compound & space group & method & shear modulus [GPa] & elastic modulus [GPa] \\
\hline
Pd2Se & Pnma, no. 62 & r2SCAN+rVV10 & 20 & 58 \\
Zr2Ni3 & Fdd2, no. 43 & DFT (r2SCAN) & 38 & 107 \\
YNi47Cu16 & I4/mmm, no. 139 & DFT (r2SCAN) & 80 & 211 \\
orthorhombic CaBi2Ta2O9 & - & DFT (r2SCAN) & 67 & 159 \\
double perovskite NiMnIn2O6 & - & r2SCAN+U & 87 & 227 \\
Y2Co3Si & R-3m, no. 166 & DFT-PBEsol & 54 & 143 \\
Hf2Ti3C4 & C2/m & DFT (r2SCAN) & 154 & 369 \\
TaIr2Zn & I4/mmm, no. 139 & DFT (r2SCAN) & 114 & 300 \\
V2Rh5Si & P4/mmm, no. 123 & DFT (r2SCAN) & 90 & 242 \\
carlfriesite (CaTe3O8) & - & DFT (r2SCAN) & 46 & 112 \\
Cd8Zn23MnTe32 & P-42m & r2SCAN+rVV10 & 21 & 54 \\
Ca3SnTe4 & P4/mmm & DFT-PBEsol & 25 & 63 \\